Simulation summary

crystal, space group, method, remark, formation energy [eV per atom]
NiTa3, Pm-3n, RPA@r2SCAN, doubtful: it includes the strain energy of another functional's geometry, -0.05
VSn3Se8, P2/m, rev-vdW-DF2, -, -0.39
GaAlInPtSc4, R3m, MACE-MPA-0 (machine-learned potential), -, -0.67
In3Ni2Co, P-3m1, RPA@PBEsol, doubtful: it includes the strain energy of another functional's geometry, -0.05
KHgTlCl6, P312, PET-OMAD-S (machine-learned potential), -, -0.99
PdRh4Sc5, P4/mmm, r²SCAN, -, -1.05
Ga2B2P3Sb, R3m, PET-MAD-S 1.6 (machine-learned potential), -, -0.18
InPF6, R-3, r²SCAN, -, -2.62
BiGaPt2Zr2, I-42d, r2SCAN+D3(BJ)-ATM, -, -1.00
ordered MgW0.5Mo0.5, P4mm, RPA@r2SCAN, -, 0.33
Cs4HgP2, R-3m, PET-OMAD-S (machine-learned potential), -, -0.39
Cr3Ti2, I4/mmm, GGA-PBEsol, -, 0.04
Au5Mn2Sb, I4/mmm, HSE, doubtful: it includes the strain energy of another functional's geometry, -0.16
Ag8SbP2, C2/m, GGA-PBEsol, -, 0.11
Mo2NbZrSi2, Pmn2_1, r²SCAN, -, -0.65
InNi3Y2Ge4, P-4m2, r²SCAN, -, -0.62